At the rev-vdW-DF2 level, Ca3 Mg1 Pd8 in Cm shows a mean density of states in a window of roughly ±0.4 eV centred on E_F of 0.539 states/eV per atom.
At the DFT (r2SCAN) level, Pb incorporated on the In sublattice (10-fold site) in In5 Rh1 in I4/mcm (substituted fraction x = 1/20) (remark: doubtful) shows a mean density of states in a window of roughly ±0.4 eV centred on E_F of 0.378 states/eV per atom.
According to HSEsol, Nb incorporated on the Ti sublattice in As1 Co1 Ti1 in Pnma (substituted fraction x = 1/8) has a mean density of states in a window of roughly ±0.4 eV centred on E_F of 0.301 states/eV per atom.
At the hybrid DFT (HSE06) level, a neutral Sn-on-Pd antisite (next to 10 Pd and 2 Sn) in Pd5Sn in R32 (24-atom cell) shows a mean density of states in a window of roughly ±0.4 eV centred on E_F of 0.375 states/eV per atom.
According to HSEsol, Al4 Co7 Ir1 Ta4 in Amm2 (dopant pair: middle) has a mean density of states in a window of roughly ±0.4 eV centred on E_F of 0.151 states/eV per atom, a spin polarization near E_F of 91.22 %, a net spin magnetization integrated over the cell of 16 μ_B and a maximum spin magnetic moment on a single atom of 1.522 μ_B.
According to DFT (r2SCAN), Pt incorporated on the Au sublattice (next to 6 Au and 8 La) in Au3 La2 in I4/mmm (substituted fraction x = 1/15) has a mean density of states in a window of roughly ±0.4 eV centred on E_F of 0.576 states/eV per atom.
At the hybrid DFT (HSE06) level, a neutral vacancy on the Cu sublattice (5-fold site) in Cu2 O5 Ru1 in C2/m (32 atoms/cell) shows a mean density of states in a window of roughly ±0.4 eV centred on E_F of 0.303 states/eV per atom.
At the DFT (r2SCAN) level, a neutral vacancy on the Ni sublattice (9-fold site) in Ga2 Ni4 Sr1 Y2 in C2/m (27 atoms/cell) shows a mean density of states in a window of roughly ±0.4 eV centred on E_F of 0.635 states/eV per atom.